DFT results

With r2SCAN+rVV10, we obtain for Mg3Te2Se (space group R-3m) an average volume per atom of 24.0 Å3/atom.

With DFT-r2SCAN, we obtain for TiHf2C3 (space group P-3m1) an average volume per atom of 11.8 Å3/atom.

Calculations on GaLa4Si3 (space group Pmm2) with DFT-r2SCAN yield an average volume per atom of 26.5 Å3/atom.

With r2SCAN+rVV10, we obtain for Tm5S7 (space group C2/m) an average volume per atom of 21.5 Å3/atom.